First-principles data

Calculations on ordered PbMg₀.₅Zn₃.₅SnO₄ (space group P1) with r²SCAN+rVV10 yield a calculated density of 6.74 g cm⁻³, a decomposition energy ΔEd (compound minus competing phases) of 132 meV per atom, a cohesion energy of 3.81 eV per atom and a DOS at the Fermi level of 0.11 per eV per atom. Calculations on PdVTe₂ (space group Pmna) with r²SCAN+rVV10 yield a calculated density of 7.26 g cm⁻³, a decomposition energy ΔEd (compound minus competing phases) of 143 meV per atom, a cohesion energy of 3.96 eV per atom and a DOS at the Fermi level of 0.36 per eV per atom. With r²SCAN, we obtain for MnIrPd (space group P4/nmm) a calculated density of 13.67 g cm⁻³, a decomposition energy ΔEd (compound minus competing phases) of 64 meV per atom, a cohesion energy of 5.14 eV per atom and a DOS at the Fermi level of 0.62 per eV per atom. With r²SCAN, we obtain for SrZrN2 (space group P63/mmc) a calculated density of 5.93 g cm⁻³ and a cohesion energy of 5.83 eV per atom. With r²SCAN+rVV10, we obtain for Cs2Hf4Ta2N9 (space group C2/m) a calculated density of 9.29 g cm⁻³, a decomposition energy ΔEd (compound minus competing phases) of 93 meV per atom, a cohesion energy of 6.68 eV per atom and a DOS at the Fermi level of 0.27 per eV per atom. With r²SCAN+rVV10, we obtain for Ti₂CBi₂ (space group P-3m1) a calculated density of 8.84 g cm⁻³, a decomposition energy ΔEd (compound minus competing phases) of -11 meV per atom, a cohesion energy of 5.09 eV per atom and a DOS at the Fermi level of 0.47 per eV per atom. Calculations on KY₂PaO₆ (space group P-3m1) with r²SCAN+rVV10 yield a calculated density of 6.25 g cm⁻³, a decomposition energy ΔEd (compound minus competing phases) of 71 meV per atom and a cohesion energy of 6.96 eV per atom. Calculations on monoclinic tungsten dioxide with r²SCAN yield a calculated density of 10.77 g cm⁻³, a cohesion energy of 6.64 eV per atom and a DOS at the Fermi level of 0.129 per eV per atom. In experiments on it, the density is 10.82 g/cm³ (δ, theoretical (X-ray) density) and the cohesive energy is 6.63 eV per atom (atomization enthalpy at 298 K, from measured heats, thermochemical cycle). With r²SCAN, we obtain for ordered NiGa₀.₅Al₀.₅ (space group P4/mmm) a calculated density of 7.52 g cm⁻³, a decomposition energy ΔEd (compound minus competing phases) of 17 meV per atom, a cohesion energy of 4.46 eV per atom and a DOS at the Fermi level of 0.40 per eV per atom. With r²SCAN, we obtain for Ca₇Zn₈Os(CO₃)₁₆ (space group R-3) a calculated density of 3.86 g cm⁻³, a decomposition energy ΔEd (compound minus competing phases) of 37 meV per atom and a cohesion energy of 5.54 eV per atom. With HSE, we obtain for La₅Al₃Ti₃O₁₈ (space group P-1) a calculated density of 5.97 g cm⁻³ and a decomposition energy ΔEd (compound minus competing phases) of 28 meV per atom. With r²SCAN, we obtain for Li₂₁Pd₁₆H₂₁ (space group Pmmm) a calculated density of 5.01 g cm⁻³, a decomposition energy ΔEd (compound minus competing phases) of 39 meV per atom, a cohesion energy of 2.94 eV per atom and a DOS at the Fermi level of 0.14 per eV per atom. Calculations on NbV2C2 (space group R-3m) with r²SCAN yield a calculated density of 6.53 g cm⁻³, a decomposition energy ΔEd (compound minus competing phases) of 64 meV per atom, a cohesion energy of 6.77 eV per atom and a DOS at the Fermi level of 0.49 per eV per atom. Calculations on rubidium niobate (space group P4mm) with r²SCAN yield a calculated density of 4.64 g cm⁻³ and a cohesion energy of 5.85 eV per atom. With r²SCAN+rVV10, we obtain for barium thorate (space group R3c) a calculated density of 7.62 g cm⁻³ and a cohesion energy of 7.09 eV per atom. Measurements on BaThO3 (phase not stated) find a density of 7.66 g/cm³. Calculations on NiRh₃SbO₈ (space group R-3m) with r²SCAN+U yield a calculated density of 6.76 g cm⁻³ and a decomposition energy ΔEd (compound minus competing phases) of 175 meV per atom. With r²SCAN+U, we obtain for Y₅V₂O₁₂ (space group P-1) a calculated density of 5.07 g cm⁻³ and a decomposition energy ΔEd (compound minus competing phases) of 10 meV per atom. With r²SCAN, we obtain for RbMgAs (space group P4/nmm) a calculated density of 3.57 g cm⁻³, a decomposition energy ΔEd (compound minus competing phases) of -116 meV per atom and a cohesion energy of 2.60 eV per atom. Calculations on LiSr2BiSe (space group P4/nmm) with r²SCAN yield a calculated density of 5.15 g cm⁻³, a decomposition energy ΔEd (compound minus competing phases) of 43 meV per atom and a cohesion energy of 3.51 eV per atom. With r²SCAN, we obtain for Pb₂Lu₁₁Y₁₁O₃₆ (space group Pm) a calculated density of 7.36 g cm⁻³, a decomposition energy ΔEd (compound minus competing phases) of 79 meV per atom and a cohesion energy of 6.91 eV per atom. Calculations on Heusler SmAg₂In with r²SCAN yield a calculated density of 9.22 g cm⁻³, a decomposition energy ΔEd (compound minus competing phases) of -25 meV per atom and a DOS at the Fermi level of 0.32 per eV per atom. With r²SCAN+rVV10, we obtain for LiBaAl₃N₄ (space group P-1) a calculated density of 4.33 g cm⁻³, a decomposition energy ΔEd (compound minus competing phases) of 21 meV per atom and a cohesion energy of 5.16 eV per atom. Calculations on Cd4GeSi3SbAs7 (space group P1) with r²SCAN+rVV10 yield a calculated density of 5.27 g cm⁻³, a decomposition energy ΔEd (compound minus competing phases) of 23 meV per atom and a cohesion energy of 3.14 eV per atom. Calculations on CsTiTe₂ (space group R-3m) with r²SCAN+rVV10 yield a calculated density of 5.51 g cm⁻³, a decomposition energy ΔEd (compound minus competing phases) of 63 meV per atom, a cohesion energy of 3.70 eV per atom and a DOS at the Fermi level of 0.38 per eV per atom. Calculations on Y3Cu5 (space group Cmcm) with r²SCAN yield a calculated density of 6.35 g cm⁻³, a decomposition energy ΔEd (compound minus competing phases) of 13 meV per atom, a cohesion energy of 4.21 eV per atom and a DOS at the Fermi level of 0.56 per eV per atom. Calculations on ordered FeSn₀.₀₆₂₅Si₀.₉₃₇₅O₃ (space group P1) with r²SCAN+U yield a calculated density of 4.18 g cm⁻³ and a decomposition energy ΔEd (compound minus competing phases) of 20 meV per atom. With r²SCAN, we obtain for Cs₄NaSnWO₃F₉ (space group R3m) a calculated density of 5.10 g cm⁻³, a decomposition energy ΔEd (compound minus competing phases) of 5 meV per atom and a cohesion energy of 4.52 eV per atom. Calculations on Co₃CuAl₄ (space group Im-3m) with r²SCAN yield a calculated density of 6.14 g cm⁻³, a decomposition energy ΔEd (compound minus competing phases) of 25 meV per atom, a cohesion energy of 4.50 eV per atom and a DOS at the Fermi level of 0.33 per eV per atom. With GGA-PBEsol, we obtain for CoNiGa₂Ge (space group P3m1) a calculated density of 8.15 g cm⁻³, a decomposition energy ΔEd (compound minus competing phases) of 12 meV per atom and a DOS at the Fermi level of 0.31 per eV per atom. With r²SCAN, we obtain for RhTc₂O₆ (space group P4₂/mnm) (spin-paired calculation) a calculated density of 6.83 g cm⁻³, a cohesion energy of 5.27 eV per atom and a DOS at the Fermi level of 0.481 per eV per atom. Calculations on Cr₃MnFe₄Al₈Si₈ (space group Cmm2) with r²SCAN yield a calculated density of 5.01 g cm⁻³, a decomposition energy ΔEd (compound minus competing phases) of 28 meV per atom, a cohesion energy of 4.34 eV per atom and a DOS at the Fermi level of 0.14 per eV per atom. With r²SCAN, we obtain for Ti₄RuO₁₀ (space group P4₂/mnm) a calculated density of 4.78 g cm⁻³, a decomposition energy ΔEd (compound minus competing phases) of 40 meV per atom and a cohesion energy of 6.42 eV per atom.